DFT results

ordered Ta0.5Nb0.5As2 (010) [#8], 8.4 Å thick film; r2SCAN; mean distance to the closest neighbouring atom: 2.560 angstrom; slab thickness d between the centres of the outermost atoms: 7.104 angstrom; minimum nearest-neighbour distance: 2.450 angstrom
ordered KBr0.5I0.5 (110) [#123], 8.9 Å thick film; PBE; mean distance to the closest neighbouring atom: 3.503 angstrom; slab thickness d between the centres of the outermost atoms: 6.424 angstrom; minimum nearest-neighbour distance: 3.409 angstrom
AgAl5 (001) [#10], 13.9 Å thick film; LDA; mean distance to the closest neighbouring atom: 2.782 angstrom; slab thickness d between the centres of the outermost atoms: 11.53 angstrom; minimum nearest-neighbour distance: 2.757 angstrom
ordered Hf0.5Zr0.5O2 (110) [#88], 3.6 Å thick film; r2SCAN; mean distance to the closest neighbouring atom: 1.985 angstrom; slab thickness d between the centres of the outermost atoms: 1.922 angstrom; minimum nearest-neighbour distance: 1.982 angstrom
PdAuSn8 (010) [#21], 11.7 Å thick film; PBE; mean distance to the closest neighbouring atom: 2.818 angstrom; slab thickness d between the centres of the outermost atoms: 8.665 angstrom; minimum nearest-neighbour distance: 2.780 angstrom
ordered In0.5Ga0.5 (110) [#221], 7.5 Å thick film; PBEsol; mean distance to the closest neighbouring atom: 3.033 angstrom; slab thickness d between the centres of the outermost atoms: 5.016 angstrom; minimum nearest-neighbour distance: 3.010 angstrom
rock-salt AlAs [Fm-3m], (001) surface, 15.9 Å film; PBE; mean distance to the closest neighbouring atom: 2.587 angstrom; slab thickness d between the centres of the outermost atoms: 13.60 angstrom; minimum nearest-neighbour distance: 2.561 angstrom
LiAg3 [I4/mmm], (100) surface, 8.0 Å film; PBEsol; mean distance to the closest neighbouring atom: 2.753 angstrom; slab thickness d between the centres of the outermost atoms: 6.043 angstrom; minimum nearest-neighbour distance: 2.716 angstrom
In2TeS [Pmn21], (100) surface, 8.4 Å film; PBEsol; mean distance to the closest neighbouring atom: 2.655 angstrom; slab thickness d between the centres of the outermost atoms: 7.939 angstrom; minimum nearest-neighbour distance: 2.492 angstrom
pentascandium octachloride [#12], ultrathin sheet, 1L nanosheet; PBE+D3(BJ); mean distance to the closest neighbouring atom: 2.544 angstrom; height difference Δz between the highest and lowest atoms: 5.509 angstrom; a: 3.498 angstrom; b-axis length: 12.82 angstrom
yttrium monosulphide, (001)-cut slab, approx. thickness 11 Å, La instead of the outermost Y; PBEsol; mean distance to the closest neighbouring atom: 2.739 angstrom; height difference Δz between the highest and lowest atoms: 8.705 angstrom; nearest-neighbor distance between a substituted site and the rest of the film: 2.739 angstrom
Zr2Sn2S4Te3Se, ultrathin sheet; PBEsol; mean distance to the closest neighbouring atom: 2.650 angstrom; height difference Δz between the highest and lowest atoms: 3.787 angstrom; a: 7.380 angstrom; b-axis length: 13.62 angstrom; average distance d_avg from Se to the 3 nearest atoms: 2.685 angstrom; average distance d_avg from Te to the 3 nearest atoms: 2.919 angstrom
chalcopyrite copper indium selenide (110), 4.2 Å thick film; PBE; mean distance to the closest neighbouring atom: 2.459 angstrom; slab thickness d between the centres of the outermost atoms: 2.715 angstrom; minimum nearest-neighbour distance: 2.348 angstrom
Ir2SbAsS2 (001) [#4], 17.7 Å thick film; PBEsol; mean distance to the closest neighbouring atom: 2.376 angstrom; slab thickness d between the centres of the outermost atoms: 16.51 angstrom; minimum nearest-neighbour distance: 2.233 angstrom
WC-type MoN [P-6m2], (11-20) surface, 4.3 Å film; PBEsol; mean distance to the closest neighbouring atom: 2.071 angstrom; slab thickness d between the centres of the outermost atoms: 2.680 angstrom; minimum nearest-neighbour distance: 2.043 angstrom
hexagonal tungsten silicide (0001), 13.3 Å thick film; PBE; mean distance to the closest neighbouring atom: 2.512 angstrom; slab thickness d between the centres of the outermost atoms: 11.21 angstrom; minimum nearest-neighbour distance: 2.436 angstrom